Simulation summary

With r2SCAN+rVV10//rev-vdW-DF2, we obtain for SiHBr(ads) → SiBr(ads) + H(ads) on Si-terminated tetragonal WSi₂(112) (remark: the same calculation in rev-vdW-DF2 missed its lab check; the surface itself rearranges; the barrier may be too low, as DFT didn't follow the whole path) an activation barrier from the adsorbed reactant of 0.66 eV.
Calculations on the dissociation of Mo(N(CH₃)₂)(NH₃)* into Mo(NH₃)* and N(CH₃)₂* on Mo/N-terminated β-Mo₂N(001) with optB88-vdW//rev-vdW-DF2 (remark: the same calculation in rev-vdW-DF2 missed its lab check) yield an activation barrier from the adsorbed reactant of 0.87 eV.
Calculations on cyclo[C(CH₂CH₃)(SiI₂)CHCHCHCH]* + * → cyclo[C(CH₂CH₃)(SiI)CHCHCHCH]* + I* on NiSi(111) (Ni/Si-terminated) with rev-vdW-DF2 (remark: this method missed its lab check) yield an activation barrier from the adsorbed reactant of 0.15 eV.
Calculations on the reaction CH2C(CH2)CH2O* → tmm* + O* on Ru(0001) (tmm: trimethylenemethane) with rev-vdW-DF2 (remark: this method missed its lab check) yield an activation barrier from the adsorbed reactant of 0.69 eV.
With RPBE//rev-vdW-DF2, we obtain for the decomposition of chemisorbed or physisorbed Ti(NH₂)Cl₄ to surface-bound Ti(NH₂)Cl₃ and Cl on N/Ti-terminated TiN(100) an activation barrier from the adsorbed reactant of 0.69 eV.
With rev-vdW-DF2, we obtain for the reaction Al(N(CH3)2)(acac)* → Al(acac)* + N(CH3)2* on Al/Co-terminated CoAl(110) (acac: acetylacetonate) (remark: this method missed its lab check) an activation barrier from the adsorbed reactant of 0.88 eV.
Calculations on surface dissociation of adsorbed Si₂ to 2 adsorbed Si atoms on the aluminum-terminated (100) facet of RuAl with optB88-vdW//rev-vdW-DF2 (remark: the same calculation in rev-vdW-DF2 missed its lab check) yield an activation barrier from the adsorbed reactant of 0.73 eV.
Calculations on the dissociation step *CoO(CH₂CHCH₂) → *CoO + *CH₂CHCH₂ on the (0001) facet of Co with rev-vdW-DF2 (remark: this method missed its lab check) yield an activation barrier from the adsorbed reactant of 0.76 eV.
With RPBE//rev-vdW-DF2, we obtain for the elementary step CH₃N(CH₃)CH₂CH₂NCH₃* + * → CH₃N(CH₃)CH₂CH₂NCH₂* + H* on CoSi₂(111) with Si termination an activation barrier from the adsorbed reactant of 1.28 eV.
Calculations on the decomposition of chemisorbed or physisorbed PF₂ to surface-bound PF and F on Al/Ni-terminated NiAl(110) with RPBE//rev-vdW-DF2 yield an activation barrier from the adsorbed reactant of 0.15 eV.
Calculations on CH₃CH₂C(O)CHCHCHCH(a) → CH₃CHC(O)CHCHCHCH(a) + H(a) on the Ir(111) facet with optB88-vdW//rev-vdW-DF2 (remark: the same calculation in rev-vdW-DF2 missed its lab check) yield an activation barrier from the adsorbed reactant of 0.61 eV.
With optB88-vdW//rev-vdW-DF2, we obtain for CH₃C(CH)CH₂(a) → CH₃C(CH)CH(a) + H(a) on the Mo(110) facet (remark: the same calculation in rev-vdW-DF2 missed its lab check) an activation barrier from the adsorbed reactant of 0.43 eV.